First-principles data

- C2H4 adsorbed on Si0.5Ge0.5(100) terminated by OH at every dimer Si and H at every dimer Ge, on alternating sides of the row, coverage 0.82 per nm², reacted: 1 of its C on 1 Si, 1 of its C on 1 Ge, inserted into a surface bond, and in the surface 1 Ge-Si bond opened: r2SCAN+rVV10 (remark: not checked against measurements; one random arrangement of the alloy; other products may be lower) reactive adsorption energy relative to the gas-phase molecule (negative = exothermic) -1.33 eV
- GeH4 precursor or reactant on an unpassivated monoclinic HfO2(001) surface, coverage 0.95 per nm², reacted: split into GeH3 (on O) and H (on Hf), 1 Ge-H bond opened: HSE06-D3//r2SCAN+rVV10 (remark: not checked against measurements; the surface is metastable, as it has a lower form; other products may be lower) reactive adsorption energy relative to the gas-phase molecule (negative = exothermic) -1.23 eV
- PH3 adsorbed on bare Nb(110), coverage 0.81 per nm², reacted: split into P (on Nb) and 3 × H (on Nb), 3 P-H bonds opened: r2SCAN+rVV10 (remark: this method missed its lab check; other products may be lower) reactive adsorption energy relative to the gas-phase molecule (negative = exothermic) -4.88 eV
- Si2Cl6 adsorbed on hydroxylated wurtzite ZnO(0001) with 5.6 bridging OH per nm², coverage 0.92 per nm², reacted: split into Si2Cl5 (on O) and Cl (on Zn), 1 Si-Cl bond opened: r2SCAN+rVV10 (remark: not checked against measurements; the slab has an unscreened polarization field; other products may be lower) reactive adsorption energy relative to the gas-phase molecule (negative = exothermic) -3.77 eV